Computed values

hexagonal InPtHo(0001) [P-62m], Pt2In3-terminated, with Ho3Pt beneath and, on the other side, Ho3Pt-terminated, with Pt2In3 beneath | DFT (r2SCAN) | mean surface energy: 1.40 J/m² | mean tensile surface stress averaged over directions: 1.1 N/m
monoclinic W2LaRbO8 [C2/m], La_Rb defect, in the growth that favours it most | r²SCAN with HSE06 band edges (remark: further charges may be stable) | formation energy with Fermi level at valence band top (charge +2): -6.33 eV | formation energy with Fermi level at valence band top (charge 0): 1.97 eV
cubic ordered In0.25Ga0.75As [P-43m], V_In defect | r²SCAN+rVV10 with HSE06 band edges (remark: further charges may be stable) | zero phonon line (electron capture at charge -1): 0.56 eV | relaxation energy (electron capture at charge -1): 0.20 eV | mean phonon energy (electron capture at charge -1): 16 meV | lower bound on the Huang Rhys factor (electron capture at charge -1): 12.2 | classical barrier to nonradiative capture (electron capture at charge -1): 0.17 eV | emission peak if radiative (electron capture at charge -1): 0.36 eV
orthorhombic CrUB4 [Pbam], pair of B_Cr and Cr_B antisite defects, charge: 0 | DFT (r2SCAN) | energy to exchange two nearby atoms: 4.41 eV
tetragonal AlGaBaTe4 [P4/nbm], Al_Ga defect, in the growth that favours it most | r²SCAN+rVV10 with HSE06 band edges | formation energy with Fermi level at valence band top (charge 0): 0.00 eV
2H-MoS2, Se_S–F_S pair | hybrid DFT (HSE06) | binding energy (positive if they attract) (F_S(+1) + Se_S(0) → F_S–Se_S(+1)): 0.01 eV
B1 AlN, Mg_Al defect, in the growth that favours it most | r²SCAN with HSE06 band edges | formation energy with Fermi level at valence band top (charge 0): 1.89 eV | formation energy with Fermi level at valence band top (charge -1): 1.95 eV
monoclinic AgLa2F8(1 1 0) [C2/m], F-terminated, with LaF beneath, from the bulk band edges | DFT (r2SCAN) | electron affinity: 6.05 eV
orthorhombic BiSbS3 [Pnma] | r²SCAN+rVV10 | theoretical band gap: 1.34 eV
Ag2HgSiS4 [I-42m], (001) surface, ending in half a plane of Ag over 2 S, from the bulk band edges | DFT (r2SCAN) | electron affinity: 4.38 eV
PrSiP3 [Pna21], (110) surface, ending in half a plane of P over SiP, Pr, Pr, P, SiP (out of SiP2) and P | DFT (r2SCAN) (remark: 4f levels left out) | tensile surface stress averaged over directions: 0.2 N/m
CsSbF4 [Pbam], Sb on Cs's site, site 4g at 0.09 0.12 0, in the growth that favours it most | r²SCAN with HSE06 band edges (remark: From another starting structure this defect rearranged the whole cell, so a lower form exists, its energies are upper limits, and its levels may be wrong) | formation energy with Fermi level at valence band top (charge +4): -4.32 eV | formation energy with Fermi level at valence band top (charge +3): -4.35 eV | formation energy with Fermi level at valence band top (charge +2): -3.84 eV | formation energy with Fermi level at valence band top (charge +1): -0.11 eV | formation energy with Fermi level at valence band top (charge -1): 6.14 eV | formation energy with Fermi level at valence band top (charge -2): 10.11 eV
orthorhombic ZnCaSrAsP(0 1 0) [Cmc21], Sr-terminated, with As beneath, from the bulk band edges | hybrid DFT (HSE06) | electron affinity: 1.61 eV
Ni2Mn3O8 [C2/m], (110) surface, ending in O over O and Ni, from the bulk band edges | hybrid DFT (HSE06) | electron affinity: 4.64 eV
orthorhombic SrSi2O5(0 0 1) [Cmce], Sr-terminated, with 2 O beneath, from the bulk band edges | hybrid DFT (HSE06) | ionization potential: 5.85 eV
ZB GaAs, V_As–B_Ga pair | DFT (r2SCAN) (remark: the host may rearrange around B_Ga–v_As(-1); B_Ga–v_As can rearrange into a lower defect) | metastable transition level above valence band (0/-1): 0.72 eV
orthorhombic Pd7Mn(0 4 1) [Cmmm], Pd7Mn-terminated, with Pd7Mn beneath | DFT (r2SCAN) | outer atoms move out from slab middle (Pd): -0.02 Å | outer atoms move out from slab middle (Mn): -0.06 Å
HfRhGa [P-62m], dilute Al solute | DFT (r2SCAN) (remark: it replaces Ga) | heat of solution at saturation: 0.26 eV | change of volume: 0.6 Å³ per solute atom
tetragonal MgSrAsF(1 0 0) [P4/nmm], MgSrAsF-terminated, with MgSrAsF beneath | DFT (r2SCAN) | outer atoms move out from slab middle (Sr): -0.35 Å | outer atoms move out from slab middle (Mg): 0.08 Å | outer atoms move out from slab middle (As): 0.01 Å | outer atoms move out from slab middle (F): -0.21 Å
ZnxMn1−xSe (x = 0.5) [F-43m], disordered solid solution | DFT (r2SCAN) | mean nearest neighbour distances (Zn–Se): 2.46 Å | mean nearest neighbour distances (Mn–Se): 2.52 Å
orthorhombic Sn2Nb(0 1 0) [Fddd], Sn-terminated, with Nb2Sn2 beneath | DFT (r2SCAN) | surface energy: 1.18 J/m²
monoclinic C7H4BClF3KO [P21/c] | r²SCAN+rVV10 | exfoliation energy: 12.2 meV/Å² | exfoliation energy: 8 meV/atom | layer ionisation energy: 6.06 eV | layer electron affinity: 3.04 eV
monoclinic TiAl4O8 [C2/m], Al_Ti defect | r²SCAN with HSE06 band edges (remark: further charges may be stable) | unpaired electrons (charge 0): 1 | unpaired electrons (charge -1): 0.00
Y3BiO3 [C2/m], Cl on O's site, site 4i at 0.06 0 0.19 | r²SCAN with HSE06 band edges | transition level above valence band (+1/0): 0.19 eV | transition level below conduction band (+1/0): 0.52 eV | transition level above valence band (0/-1): 0.32 eV | transition level below conduction band (0/-1): 0.39 eV
monoclinic Al4Gd4O11(0 1 0) [Pm], terminated by half a plane of Gd2O, with 2 O beneath | DFT (r2SCAN) | moment within spheres of topmost atoms (Gd): 6.85 μB
Zn2SiO4-III [Pnma], Cl on O's site, site 8d at 0.16 0.55 0.8, in the growth that favours it most | r²SCAN with HSE06 band edges | formation energy with Fermi level at valence band top (charge +1): -1.54 eV | formation energy with Fermi level at valence band top (charge 0): 3.04 eV | formation energy with Fermi level at valence band top (charge -1): 7.76 eV
cubic PtCr3(1 1 0) [Pm-3n], Cr-terminated, with Pt beneath | DFT (r2SCAN) | work function: 3.90 eV
monoclinic Al2K3As3 [P21/m], Ge_As defect, site 2e at 0.31 0.25 0.47 | hybrid DFT (HSE06) | transition level above valence band (+1/0): 0.40 eV | transition level below conduction band (+1/0): 1.69 eV | transition level above valence band (0/-1): 0.46 eV | transition level below conduction band (0/-1): 1.63 eV
hexagonal Bi3La5(0001) [P63/mcm], La3Bi3-terminated, with 2 La beneath | r²SCAN+rVV10 | work function: 3.30 eV
monoclinic CdAg2SiTe2Se2(1 0 0) [C2], terminated by half a plane of Ag, with Te beneath, from the bulk band edges | hybrid DFT (HSE06) | ionization potential: 5.25 eV
orthorhombic Ca4CN4 [Pnma], Na_Ca defect, site 4c at 0.38 0.25 0.88, in the growth that favours it most | r²SCAN with HSE06 band edges | formation energy with Fermi level in mid gap: 0.87 eV
Sr3In2P4 [Pnnm], (010) surface, ending in Sr over P | r²SCAN+rVV10 | outer atoms move out from slab middle (Sr): -0.22 Å